DFT results

Compound, Space group, Case, Theory, Density of states within about 0.2 eV of the Fermi level [states/eV per atom]
monoclinic NbWSe3S, "Cm, No. 8", "2D sheet, 1 layer", DFT-LDA, 0.690